First-principles data

Ga4As3N [P-43m, no. 215], (3 3 1) surface
functional: DFT (r2SCAN)
surface energy: 0.73 J/m²

Ga2Fe5Mn5 [Cm, no. 8], (0 0 1) surface
functional: DFT (r2SCAN)
surface energy: 1.74 J/m²

CrHf24Si15 [Imm2, no. 44], (0 1 0) surface
functional: DFT (r2SCAN)
surface energy: 2.46 J/m²

PbKIO6 [P312, no. 149], (11-22) surface
functional: DFT (r2SCAN)
surface energy: 0.69 J/m²